Calculations on an O vacancy with added N near the interface of amorphous Al2O3 on bixbyite In2O3(001) (5.2 Å into the amorphous Al2O3 from interface 1) with DFT (r2SCAN) (remark: one site in one model; one charge is only metastable; the same calculation in HSE06 missed its lab check) yield an EV-referenced ε(0/-1) of bixbyite In₂O₃ of 1.71 eV.